DFT results

beta-Si3N4 in P63/m, +1% uniaxial strain along [0001], other dimensions held by r²SCAN → energy relative to the unstrained cell 1.770 meV/atom, uniaxial stress, positive in tension 5.589 GPa